DFT results

Q: What does optB88-vdW give for La2Mo2C3 (C2/m, No. 12) ((100) in-plane biaxial strain of +3%, no out-of-plane cell relaxation) (remark: doubtful: the average over energy may be far from the value at the Fermi level itself, and can even change the other way)?
A: The density of states within about 0.2 eV of the Fermi level is 0.468 states/eV per atom.

Task: estimate the DFT-r2SCAN result for ReCr8 (I4/mmm, No. 139).
Answer: density of states within about 0.2 eV of the Fermi level 0.728 states/eV per atom